Calculated properties

| Formula | Case | Functional | Remark | Result |
|---|---|---|---|---|
| non-crystalline Si0.461B0.258C0.281:H (11 at.% H, ρ = 2.275 g/cm³) | - | r2SCAN+rVV10 | a learned potential made the glass | cv (harmonic, 500 K) 1.14 J/(g K); cv (harmonic, 600 K) 1.21 J/(g K) |
| non-crystalline B0.534N0.466:H (12 at.% H, ρ = 2.816 g/cm³) | - | r2SCAN+rVV10 | a learned potential made the glass; the glass is under strong stress | average BEC of B 1.83 e; average BEC of H -0.07 e; average BEC of N -2.10 e |
| amorphous Al83Hf17 oxynitride with 28% N | - | r2SCAN+rVV10 | a learned potential made the glass; this method failed its lab check; its conductivities tend to be low | thermal conductivity at 100 K from Allen-Feldman theory 0.416 W/(m·K); thermal conductivity at 150 K from Allen-Feldman theory 0.673 W/(m·K); thermal conductivity at 200 K from Allen-Feldman theory 0.879 W/(m·K); thermal conductivity at 250 K from Allen-Feldman theory 1.03 W/(m·K); thermal conductivity at 400 K from Allen-Feldman theory 1.30 W/(m·K); thermal conductivity at 500 K from Allen-Feldman theory 1.38 W/(m·K) |
| amorphous Ti51Nb32Ta17 oxide | - | r2SCAN with HSE06's shift | a learned potential made the glass | calculated Tauc band gap 4.104 eV; n (λ = 633 nm) 2.296 |
| non-crystalline Al-Hf-W-O (cation ratio Al:Hf:W = 47:36:17) | - | r2SCAN+rVV10 | a learned potential made the glass | amorphous limit of thermal conductivity (Cahill–Pohl) at 300 K 0.95 W/(m·K); high-temperature k_min from the Cahill model 1.1 W/(m·K); longitudinal sound velocity vl 4.86 km s⁻¹; shear wave speed 2.68 km s⁻¹ |
| non-crystalline Al-Y-Si-Hf-O (cation ratio Al:Y:Si:Hf = 45:24:19:12) | - | r2SCAN+rVV10 | a learned potential made the glass | density 4.41 g/cc |
| non-crystalline germanium-antimony-tellurium (17 at.% Ge, 17 at.% Sb and 66 at.% Te) | - | a learned potential | - | density 5.711 g/cc; number density n 29.330 atoms/nm³; mean coordination number ⟨r⟩ 2.941 |
| amorphous Ni51Ta24Zr14P11 | - | DFT-r2SCAN | a learned potential made the glass | cv (harmonic, 500 K) 0.271 J/(g K); cv (harmonic, 600 K) 0.273 J/(g K) |
| non-crystalline Zr-La-Al-O (cation ratio Zr:La:Al = 54:26:20) | - | r2SCAN with HSE06's shift | a learned potential made the glass | calculated Tauc band gap 5.365 eV; n (λ = 633 nm) 2.061 |
| non-crystalline Ga/Hf-doped TeO2 (5 cation % Ga and 5 cation % Hf) | - | DFT-r2SCAN | a learned potential made the glass | εs 23.346 |
| non-crystalline germanium-tellurium (47 at.% Ge and 53 at.% Te) | - | r2SCAN+rVV10 | a learned potential made the glass | density 5.509 g/cc; modulus of elasticity 26.028 GPa; mean coordination 2.933; average bond length 2.715 Å; formation energy per atom 0.062 eV per atom |
| amorphous HfO2 | N on O's site | DFT-HSE06 | this method missed its lab check; a learned potential made the glass | site-to-site standard deviation of the vertical transition level (0 → +1) relative to the valence band maximum 0.18 eV; site-to-site standard deviation of the vertical transition level (0 → -1) relative to the valence band maximum 0.34 eV; site-to-site standard deviation of the vertical transition level (-1 → 0) relative to the valence band maximum 0.38 eV |
| non-crystalline Zn-In-W-O (cation ratio Zn:In:W = 69:24:7) | - | r2SCAN+rVV10 | a learned potential made the glass | density 6.15 g/cc |
| non-crystalline ITO (Sn:In = 60:40) | - | r2SCAN+rVV10 | a learned potential made the glass | average BEC of In 3.37 e; average BEC of O -2.10 e; average BEC of Sn 4.04 e |
| non-crystalline Si0.875N0.125:H (12 at.% H, ρ = 2.251 g/cm³) | - | r2SCAN+rVV10 | a learned potential made the glass; this method failed its lab check; its conductivities tend to be low | thermal conductivity at 600 K from Allen-Feldman theory 0.727 W/(m·K) |
| amorphous Hf84Ti10Ta6 oxide | - | r2SCAN with HSE06's shift | a learned potential made the glass | calculated Tauc band gap 4.690 eV; n (λ = 633 nm) 2.109 |
| non-crystalline Y-doped ZrO2 (7 cation % Y) | - | r2SCAN+rVV10 | a learned potential made the glass; this method failed its lab check; its conductivities tend to be low | thermal conductivity at 100 K from Allen-Feldman theory 0.514 W/(m·K); thermal conductivity at 150 K from Allen-Feldman theory 0.735 W/(m·K); thermal conductivity at 200 K from Allen-Feldman theory 0.891 W/(m·K); thermal conductivity at 250 K from Allen-Feldman theory 0.998 W/(m·K); thermal conductivity at 400 K from Allen-Feldman theory 1.16 W/(m·K); thermal conductivity at 500 K from Allen-Feldman theory 1.21 W/(m·K) |
| amorphous Al2O3 | C on Al's site, mean over sites | DFT-HSE06 | this method missed its lab check; a learned potential made the glass | vertical trap level above the valence band edge for q = 0 → +1 1.20 eV; Ec − E_vert(0→+1) 4.30 eV; vertical trap level above the valence band edge for q = 0 → -1 5.66 eV; Ec − E_vert(0→-1) -0.24 eV |
| non-crystalline In-Hf-Ga-O (cation ratio In:Hf:Ga = 75:20:5) | - | r2SCAN+rVV10 | a learned potential made the glass; this method failed its lab check; its conductivities tend to be low | κ at 300 K in the Allen-Feldman model 0.812 W/(m·K); Dth at 300 K 0.324 mm²/s |
| non-crystalline Ti-doped Nb2O5 (24 cation % Ti) | - | r2SCAN+rVV10 | a learned potential made the glass | ion-clamped dielectric constant 4.78; ε(0) 27.8 |
| non-crystalline germanium-silicon-tellurium-selenium (23 at.% Ge, 5 at.% Si, 62 at.% Te and 10 at.% Se) | - | r2SCAN+rVV10 | a learned potential made the glass | cv (harmonic, 500 K) 0.234 J/(g K); cv (harmonic, 600 K) 0.235 J/(g K) |
| non-crystalline germanium-tellurium-selenium (22 at.% Ge, 23 at.% Te and 55 at.% Se) | - | r2SCAN+rVV10 | a learned potential made the glass | cv (harmonic, 100 K) 0.200 J/(g K); cv (harmonic, 150 K) 0.235 J/(g K); cv (harmonic, 200 K) 0.252 J/(g K); cv (harmonic, 250 K) 0.262 J/(g K); cv (harmonic, 300 K) 0.267 J/(g K); cv (harmonic, 400 K) 0.273 J/(g K) |
| non-crystalline In-Al-Si-O (cation ratio In:Al:Si = 59:33:8) | - | r2SCAN+rVV10 | a learned potential made the glass; this method failed its lab check; its conductivities tend to be low | κ at 300 K in the Allen-Feldman model 0.764 W/(m·K); Dth at 300 K 0.313 mm²/s |
| non-crystalline Nb-Zr-O (cation ratio Nb:Zr = 61:39) | - | r2SCAN+rVV10 | a learned potential made the glass | amorphous limit of thermal conductivity (Cahill–Pohl) at 300 K 0.92 W/(m·K); high-temperature k_min from the Cahill model 1.0 W/(m·K); longitudinal sound velocity vl 4.97 km s⁻¹; shear wave speed 2.73 km s⁻¹ |